DFT results

ordered InP0.8As0.2 in R3m, biaxially strained by -1.5% in the (0001) plane
functional: MACE-MPA-0 (machine-learned potential)
strain energy Es: 4.974 meV atom⁻¹
⟨σ∥⟩ (tension positive): -1.981 GPa

YGaN2 in P3m1, +2.4% biaxial strain in the (0001) plane, other dimensions held
functional: r²SCAN
remark: doubtful: it includes the strain energy of another functional's geometry
strain energy Es: 7.236 meV atom⁻¹

Cs2InSbBr6 in Fm-3m, -1% biaxial strain in the (111) plane
functional: r²SCAN
strain energy Es: 0.473 meV atom⁻¹
⟨σ∥⟩ (tension positive): -0.193 GPa

Ga3PAs2 in P3m1, -1% uniaxial strain along [1-100]
functional: MACE-MPA-0 (machine-learned potential)
strain energy Es: 0.695 meV atom⁻¹
uniaxial tensile stress (negative in compression): -0.976 GPa

YScSi2O7 in C2, biaxially strained by -1.5% in the (001) plane
functional: PET-OMat-S (machine-learned potential)
strain energy Es: 3.768 meV atom⁻¹
⟨σ∥⟩ (tension positive): -3.249 GPa

FeCoPt2 in Cmmm, +1.5% [001]/[010] shear strain
functional: PET-OMat-S (machine-learned potential)
strain energy Es: 1.083 meV atom⁻¹
shear stress τ: 1.673 GPa

In3GaTe4 in I422, -1.5% biaxial strain in the (110) plane
functional: r²SCAN
strain energy Es: 2.812 meV atom⁻¹
⟨σ∥⟩ (tension positive): -0.928 GPa

alpha-GeTe in R3m, -2.4% biaxial strain in the (0001) plane
functional: GGA-PBE
strain energy Es: 9.661 meV atom⁻¹
⟨σ∥⟩ (tension positive): -2.260 GPa

Fe3CoPtNi in P3m1, biaxially strained by -2.25% in the (0001) plane
functional: EAM (force field)
strain energy Es: 15.85 meV atom⁻¹
⟨σ∥⟩ (tension positive): -10.07 GPa

MnCo4Ni3 in P-4m2, +3% biaxial strain in the (100) plane
functional: GGA-PBEsol
remark: doubtful
strain energy Es: 13.92 meV atom⁻¹

ZrO2 in P42/nmc, +3.6% biaxial strain in the (001) plane, other dimensions held
functional: GGA-PBEsol
strain energy Es: 48.62 meV atom⁻¹
⟨σ∥⟩ (tension positive): 18.43 GPa

Pd3Sn in P-6m2, biaxially strained by -1.2% in the (0001) plane
functional: SevenNet-0 (machine-learned potential)
strain energy Es: 1.266 meV atom⁻¹
⟨σ∥⟩ (tension positive): -1.021 GPa

NiAl2O4 in Fd-3m, +1.5% uniaxial strain along [110]
functional: rigid-ion Morse (force field)
strain energy Es: 1.450 meV atom⁻¹
uniaxial tensile stress (negative in compression): 3.278 GPa

FeCoPtNi in Pmmm, (001) plane strained biaxially by +1.5%, remaining dimensions unchanged
functional: SevenNet-l3i5 (machine-learned potential)
strain energy Es: 7.283 meV atom⁻¹
⟨σ∥⟩ (tension positive): 6.058 GPa

W3S4Se2, freestanding sheet, in-plane εxx = εyy = +1.2%
functional: GFN1-xTB (tight binding)
strain energy Es: 3.534 meV atom⁻¹
average in-plane stress (tensile positive): 1.527 N/m

diantimony pentoxide in P21/c, biaxially strained by +0.8% in the (100) plane
functional: PET-MAD-S 1.6 (machine-learned potential)
strain energy Es: 1.482 meV atom⁻¹
⟨σ∥⟩ (tension positive): 2.580 GPa

ScAl2N3 in P3m1, +1% biaxial strain in the (0001) plane
functional: GGA-PBE
strain energy Es: 2.682 meV atom⁻¹
⟨σ∥⟩ (tension positive): 3.522 GPa

nickel monoxide, freestanding sheet, -1.2% in-plane uniaxial strain perpendicular to the shortest lattice vector
functional: rigid-ion Morse (force field)
strain energy Es: -16.53 meV atom⁻¹
2D uniaxial stress σ (positive in tension): 0.763 N/m

Zr4Nb2C3N3 in P-3m1, [11-20] axis strained uniaxially by +1.2%
functional: PET-OMat-S (machine-learned potential)
strain energy Es: 1.949 meV atom⁻¹
uniaxial tensile stress (negative in compression): 4.268 GPa

ZrSnSe4, freestanding sheet, +2% in-plane uniaxial strain perpendicular to the shortest lattice vector
functional: PET-OMat-S (machine-learned potential)
strain energy Es: 2.354 meV atom⁻¹
2D uniaxial stress σ (positive in tension): 0.876 N/m

ordered Zr0.5Ti0.5N in C2/m, [001] axis strained uniaxially by -4.5%
functional: PET-MAD-S 1.6 (machine-learned potential)
strain energy Es: 23.84 meV atom⁻¹
uniaxial tensile stress (negative in compression): -15.77 GPa

zinc(II) oxide, biaxially strained by -0.75% in the (0001) plane
functional: MACE-MPA-0 (machine-learned potential)
strain energy Es: 0.945 meV atom⁻¹
⟨σ∥⟩ (tension positive): -1.640 GPa

CoBiTe in P2/m, [100] axis strained uniaxially by -1.2%
functional: PET-MAD-S 1.6 (machine-learned potential)
strain energy Es: 0.898 meV atom⁻¹
uniaxial tensile stress (negative in compression): -1.073 GPa

Ba2Cd2BiAsF2 in P4mm, biaxially strained by +0.5% in the (001) plane
functional: PET-MAD-S 1.6+D3(BJ) (machine-learned potential)
strain energy Es: 0.258 meV atom⁻¹
⟨σ∥⟩ (tension positive): 0.321 GPa

HfZrTiN3 in Imm2, biaxially strained by -0.75% in the (001) plane
functional: PET-MAD-S 1.6 (machine-learned potential)
strain energy Es: 1.778 meV atom⁻¹
⟨σ∥⟩ (tension positive): -3.416 GPa

SnSi2O6 in C2, biaxially strained by -0.8% in the (001) plane
functional: GGA-PBEsol
strain energy Es: 0.571 meV atom⁻¹
⟨σ∥⟩ (tension positive): -0.475 GPa

In3Ga3NAs5 in Pm, [001] axis strained uniaxially by +1.6%
functional: DFT-LDA
strain energy Es: 2.216 meV atom⁻¹
uniaxial tensile stress (negative in compression): 1.977 GPa

ordered Si0.5Ge0.5 in Pmm2, (001) plane strained biaxially by +3%, remaining dimensions unchanged
functional: Tersoff (force field)
strain energy Es: 22.34 meV atom⁻¹
⟨σ∥⟩ (tension positive): 5.260 GPa

ordered ScTa0.5Nb0.5O4 in P2, +2.25% [010]/[100] shear strain
functional: PET-OMat-S (machine-learned potential)
strain energy Es: 1.118 meV atom⁻¹
shear stress τ: 1.348 GPa

ordered NiZnSb0.5As0.5 in P4mm, [001] axis strained uniaxially by -1.5%
functional: GGA-PBEsol
remark: doubtful
strain energy Es: 1.283 meV atom⁻¹

rhombohedral graphite (carbon), biaxially strained by -2% in the (0001) plane
functional: rev-vdW-DF2
strain energy Es: 29.76 meV atom⁻¹
⟨σ∥⟩ (tension positive): -27.59 GPa

ordered Ta0.5Nb0.5N in Imm2, biaxially strained by -3% in the (001) plane
functional: GGA-PBEsol
strain energy Es: 55.47 meV atom⁻¹
⟨σ∥⟩ (tension positive): -28.73 GPa